{"formula": "hydroxylated m-ZrO2(-111) at a bridging OH coverage of 4.5 nm⁻²", "case": "C atom (in C10H31N5Ta; bonded to 3 H and N; one of 10 alike) of reacted Ta(NMe2)5 (turned into C10H31N5Ta (with H from the slab, on O)), surface concentration Γ = 0.75 nm⁻²", "xc": "r2SCAN on r2SCAN+rVV10 geometries", "remark": "other products may be lower", "Bader charge of C (ground state) [e]": 0.41, "Bader charge of C (with the core hole, counting its charge) [e]": -0.73, "adsorbate's gain of Bader electrons with the core hole (which overstates the charge transfer)": 0.09, "range of the initial-state C 1s shifts over the like atoms (highest less lowest) [eV]": 0.33}
{"formula": "gaseous N2F4", "case": "name: tetrafluorohydrazine", "xc": "G0W0@ωB97X-D3(BJ)//ωB97X-D3(BJ)", "binding energy of occupied level 1 (counted from the highest, with levels of like energy grouped) [eV]": 13.1, "binding energy of occupied level 2 (counted from the highest, with levels of like energy grouped) [eV]": 13.6, "binding energy of occupied level 3 (counted from the highest, with levels of like energy grouped) [eV]": 16.3, "binding energy of occupied level 4 (counted from the highest, with levels of like energy grouped) [eV]": 16.7, "binding energy of occupied level 5 (counted from the highest, with levels of like energy grouped) [eV]": 17.1, "binding energy of occupied level 6 (counted from the highest, with levels of like energy grouped) [eV]": 17.8}
{"formula": "isolated Bi atom on Ru(0001) precovered with 1 ML of fcc-site H", "xc": "rev-vdW-DF2", "remark": "the same calculation in r2SCAN+rVV10 missed its lab check on metal adatoms", "adsorption energy from the free atom (negative if bound) [eV]": -3.117}
{"formula": "amorphous Si2N2O terminated with 1.7 NH2, 3.4 OH and 3.4 NH per nm²", "case": "O atom (in HO2; bonded to O, and to Si of the surface) of the adsorbed product of the step NH2* + H2O2 → OOH* + NH3, surface concentration Γ = 0.85 nm⁻²", "xc": "r2SCAN ΔSCF on r2SCAN+rVV10 geometries", "remark": "its lab check passed, but had no case like this; one small patch, and a learned potential made the glass; the surface is metastable, as it has a lower form; the product may have lower forms", "initial-state part of the O 1s shift (relative to the substrate's own line) [eV]": 1.46}
{"formula": "SeZn", "case": "Ga_Zn, defect charge +1, concentration 1e20 cm⁻³, carrier-phonon scattering not included", "xc": "r2SCAN + T-matrix and Boltzmann transport", "remark": "this method missed its lab check on dopants that give free carriers; the defect's scattering is probably a little low", "mean phonon-defect scattering rate from the force-constant change alone (0.5 THz) [ns⁻¹]": 0.0078, "mean phonon-defect scattering rate from the force-constant change alone (1 THz) [ns⁻¹]": 0.13, "mean phonon-defect scattering rate from the force-constant change alone (1.5 THz) [ns⁻¹]": 1.3, "mean phonon-defect scattering rate from the force-constant change alone (2 THz) [ns⁻¹]": 13, "mean phonon-defect scattering rate from the force-constant change alone (3 THz) [ns⁻¹]": 26}
{"formula": "reaction Al(Me-amd)Cl* → AlCl* + Me-amd* on Al/Cu-terminated θ-CuAl2(101)", "case": "Me-amd: N,N'-dimethylacetamidinate", "xc": "harmonic transition-state theory on RPBE//rev-vdW-DF2", "remark": "the surface itself rearranges; DFT didn't follow the whole path", "log10 of the forward rate constant in s⁻¹ (200 °C)": 5.7, "log10 of the forward rate constant in s⁻¹ (300 °C)": 6.6, "log10 of the forward rate constant in s⁻¹ (400 °C)": 7.3, "log10 of the backward rate constant in s⁻¹ (300 °C, per site at unit coverages)": 8.5}
{"formula": "zinc-blende GaP", "sg": "F-43m", "case": "Mg on Ga's site next to a vacancy of P, charge -1, spin 1/2, about Cs symmetry, nucleus: Ga with 3 P at 2.38 to 2.41 Å, with the most spin", "xc": "r2SCAN on HSE06 geometries", "remark": "the isotropic part lacks core polarization; in a test radical the isotropic part was over 25% off the all-electron value", "isotropic ⁶⁹Ga hyperfine coupling a [MHz]": 1762, "axial ⁶⁹Ga hyperfine coupling b (A∥ = a + 2b) [MHz]": 73.7}
{"formula": "6L WSe2 (AbA/BcB/AbA/BcB/AbA/BcB)", "case": "stacking listed bottom to top, anions in uppercase", "xc": "rev-vdW-DF2", "remark": "not checked against measurements; sensitive to the choice of valence shells", "interlayer binding energy (per interface) [meV/Å²]": 22.49}
{"formula": "gaseous ZrCl3", "case": "name: zirconium trichloride", "xc": "binary-encounter-Bethe (BEB) theory on G0W0 levels//ωB97X-D3(BJ)", "remark": "not checked against measurements", "total electron-impact ionization cross section at 10 eV [Å²]": 0.204, "total electron-impact ionization cross section at 12 eV [Å²]": 0.414, "total electron-impact ionization cross section at 15 eV [Å²]": 2.47, "total electron-impact ionization cross section at 20 eV [Å²]": 6.22, "total electron-impact ionization cross section at 30 eV [Å²]": 10.8, "total electron-impact ionization cross section at 50 eV [Å²]": 14.2}
{"formula": "a single Pt adatom on Al(111) under 3% of biaxial compression", "xc": "transition-state theory on PBEsol with r2SCAN+rVV10's prefactor", "remark": "not checked against measurements", "rate per path of hopping in the easiest direction (25 °C) [s⁻¹]": 6.8e+10}
{"formula": "N2H4 adsorbed on Mo(110) precovered with 3.6 PF3 per nm²", "case": "1.12 nm² cell", "xc": "rev-vdW-DF2", "shortest bond from adsorbate N to surface Mo [Å]": 2.27, "N-H bond length within the adsorbate [Å]": 1.03, "N-N bond length within the adsorbate [Å]": 1.48}
{"formula": "cubic Mo3Si", "sg": "No. 223", "case": "iron diffusing interstitially", "xc": "RPBE on r2SCAN geometries", "remark": "not checked against measurements", "migration barrier (in all three dimensions) [eV]": 0.90, "solution energy at the highest saddle (against bulk Fe) [eV]": 5.43}
{"formula": "amorphous In-Ga oxide (In:Ga = 1:2)", "case": "O atom (bonded to 1 In and 2 Ga; 3.83 Å from the defect) at interstitial H (charge -1; as a hydroxyl; nearest metals Ga at 2.5 Å, Ga at 2.6 Å, In at 2.6 Å, Ga at 2.8 Å and In at 2.8 Å)", "xc": "LAK on r2SCAN geometries", "remark": "such values missed their lab check; a learned potential made the glass; metals trap two of the electrons, and in HSE06 such forms are almost never as stable as charge +1; includes a lasting rearrangement of the glass", "quadrupole coupling C_Q of ¹⁷O [MHz]": 4.98}
{"formula": "second intermediate in the aqueous cleavage of the Si-N bond of SiCl(OH)2-NHSiH3 (a cluster model of nitride with leftover Cl) by HO2⁻ (keeping its O-O bond)", "case": "3 further explicit waters, etchant at 1 mol/L, associative path; at this point: adduct", "xc": "B3LYP-D4/C-PCM", "Si-N distance (bond to the leaving group) [Å]": 1.907}
{"formula": "clean Si(100)-p(2×2) asymmetric-dimer surface after addition of 10.2 Cl/nm²", "case": "one impact of a neutral 25 eV Kr atom, 0° incidence, line of flight 1.55 Å from Cl located 0.7 Å under the top and 1.81 Å from Cl located 1.9 Å under the top, surface temperature 0 K, depths relative to the host's highest atom, below positive", "xc": "r2SCAN molecular dynamics", "remark": "one trajectory, not a mean", "kinetic energy of the projectile (at 1.3 fs) [eV]": 25.03, "kinetic energy of the projectile (at 9.8 fs) [eV]": 24.97, "kinetic energy of the projectile (at 18.4 fs) [eV]": 24.42, "kinetic energy of the projectile (at 27.2 fs) [eV]": 22.11, "kinetic energy of the projectile (at 34.7 fs) [eV]": 18.72, "kinetic energy of the projectile (at 36.7 fs) [eV]": 17.93}
{"formula": "cleavage of B-O in BF2-OSi(OH)3 (cluster model for borosilicate glass) by HF alongside H3PO4, in water", "case": "with 3 extra water molecules treated explicitly, 1 mol L⁻¹ preassembled etchant, via an associative pathway", "xc": "ωB97M-V/C-PCM//B3LYP-D4", "remark": "this method missed its lab check; the change with temperature is unreliable; rough, as its top isn't a saddle", "log10 of the Eyring rate per bond in s⁻¹ (80 °C, 1 mol/L of preassociated etchant)": 0.8, "log10 of the Eyring rate per bond in s⁻¹ (160 °C, 1 mol/L of preassociated etchant)": 3.5}